compound  space group  system  theory  remark  result  measured
gaseous GaH(OEt)⁻  -  singlet, anion of: ethoxohydridogallium  ωB97X-D3(BJ)  -  vibrational zero-point energy 2.013 eV  -
amorphous 3:2:1 indium-gallium-zinc oxide  -  O atom (bonded to 2 In and 2 Ga; 3.33 Å from the defect) at an O vacancy (charge 0; the missing O was bonded to 2 In and 1 Zn; nearest metals In at 1.6 Å, In at 2.3 Å, Ga at 2.8 Å, Zn at 2.9 Å and Ga at 3.4 Å)  LAK on r2SCAN geometries  such values missed their lab check; a learned potential made the glass  NQCC C_Q for ¹⁷O -2.82 MHz  -
dipalladium silicide  No. 189  -  r2SCAN+rVV10 on rescaled r2SCAN geometries  -  formation energy -0.70 eV/atom  formation enthalpy = -240 kJ/mol (298 K)
amorphous 1:1:2 indium-gallium-zinc oxide  -  O atom (bonded to 2 In, 1 Ga and 1 Zn at 1.90 to 2.25 Å), pristine structure from quench run 1  HSE06 on r2SCAN geometries  such values missed their lab check; a learned potential made the glass  NQCC C_Q for ¹⁷O 4.19 MHz  -
an O vacancy in amorphous In2O3  -  mean over sites  HSE06 + transition-state theory with r2SCAN prefactors  a learned potential made the glass; not checked against measurements  log₁₀ Γ_v (Γ_v in s⁻¹), minimum-barrier vacancy hop, charge +2, T = 100 °C 4.5; log₁₀ Γ_v (Γ_v in s⁻¹), minimum-barrier vacancy hop, charge +2, T = 250 °C 6.8; log₁₀ Γ_v (Γ_v in s⁻¹), minimum-barrier vacancy hop, charge +2, T = 400 °C 8.1  -
clean InN (10-10)  -  reaction Si (adatom) + In (top layer) → Si (top layer) + In (adatom) (an adatom's exchange into the top layer), cell cross-section 1.61 nm² parallel to the surface  r2SCAN+rVV10  a carrier lies partly on the slab's underside  ZPE(final state) − ZPE(initial state) 0.05 eV  -
(0001) surface of β-Si3N4 with NH2 and NH coverages of 6.0 and 6.0 nm⁻²  -  surface N atom (bonded to H and Si, and to Sn of the adsorbate; accepting an H bond from N, donating an H bond to N; level with the adsorbate-free surface's top heavy atom) beside the adsorbed product of the step N-H* + Sn(NMe2)4 → N-Sn(NMe2)3* + HNMe2, surface coverage 0.67 nm⁻²  HSE06 ΔSCF on r2SCAN+rVV10 geometries  its lab check passed, but had no case like this; the product may have lower forms  N 1s core-level binding energy (CLBE, from the surface's pre-adsorption vacuum level, aligned to one measured peak) 401.22 eV; ΔBE(N 1s) vs. the substrate peak 0.78 eV  -
amorphous InGaZnO4  -  O atom (bonded to 1 In, 1 Ga and 2 Zn; to 2 In and 1 Zn without the defect; 3.45 Å from the defect) at interstitial H (charge -1; as a hydroxyl; nearest metals Zn at 2.1 Å, Ga at 2.4 Å, In at 2.5 Å, Zn at 2.6 Å and Zn at 2.7 Å)  HSE06 on r2SCAN geometries  such values missed their lab check; a learned potential made the glass; metals trap two of the electrons, and in HSE06 such forms are almost never as stable as charge +1; includes a lasting rearrangement of the glass  NQCC C_Q for ¹⁷O -1.34 MHz  -